Computed values

With SG4, we obtain for trigonal ScCsGeBr6 in #149 (remark: doubtful: it includes the strain energy of another functional's geometry) an energy of formation of -1.4 eV/atom.